Computed values

Compound	Symmetry	System	Method	Result
Pb3V2O7	I4/mmm	-	DFT-r2SCAN	magnetic moment 0.17 μB/atom
rocksalt HgTe	Fm$\bar{3}$m	P = 3 GPa	TASK	density of states within about 0.2 eV of the Fermi level 0.524 states/eV per atom; mean Fermi velocity 8.440 10⁵ m/s